Computed values

transition-state theory on r2SCAN+rVV10 run on (111) surface of silicon with every outermost atom terminated by a single fluorine atom, etch step (*Si)3SiF + H2O(g) → (*Si)2SiF(OH) + *SiH (H2O breaking the Si-Si back bond), 1.15 nm² supercell (remark: this method missed its lab check on barriers) finished: log10 of the rate of crossing the barrier in s⁻¹ (from the gas at 1 Torr, per free site, 25 °C) = -15.7, log10 of the rate of crossing the barrier in s⁻¹ (from the gas at 1 Torr, per free site, 250 °C) = -8.0, log10 of the rate of crossing the barrier in s⁻¹ (from the gas at 1 Torr, per free site, 600 °C) = -3.8, log10 of the rate constant of crossing the barrier in s⁻¹ (from the adsorbed state, 25 °C) = -10.2, log10 of the rate constant of crossing the barrier in s⁻¹ (from the adsorbed state, 250 °C) = -1.0, log10 of the rate constant of crossing the barrier in s⁻¹ (from the adsorbed state, 600 °C) = 4.0
transition-state theory on RPBE//r2SCAN+rVV10 run on α-cristobalite SiO2(101) with 4.9 single silanols per nm², etch step (*CH2)2(*O)SiF + H(g) → (*CH2)(*O)SiF• + *CH3 (H• breaking the Si-C back bond, from the C side; CH2 in place of two of the site's O neighbours), 1.63 nm² cell (remark: r2SCAN+rVV10 missed its lab check on barriers; semilocal DFT tends to lower or remove radicals' barriers) finished: log10 of the rate of crossing the barrier in s⁻¹ (from the gas at 1 Torr, per free site, 25 °C) = -16.7, log10 of the rate of crossing the barrier in s⁻¹ (from the gas at 1 Torr, per free site, 250 °C) = -7.3, log10 of the rate of crossing the barrier in s⁻¹ (from the gas at 1 Torr, per free site, 600 °C) = -2.4